Calculated properties

ZnSnN2 (Cm, #8) by PET-OMAD-S (machine-learned potential) → total-energy difference E − E(ordered Pna21) 106.8 meV per atom